Pb substituting for Mg in Sr2Mg2SiGe (P4mm) (1 in 8) was studied in vdW-DF-cx (remark: doubtful: it includes the strain energy of another functional's geometry), where its substitution energy E_sub equals 1.18 eV.

Cadmium replacing magnesium in tetragonal intermetallic Ca2MgPt4Al3 (No. 115) (1/4 substitution) was studied in DFT-PBEsol, where its substitution energy E_sub equals 0.69 eV.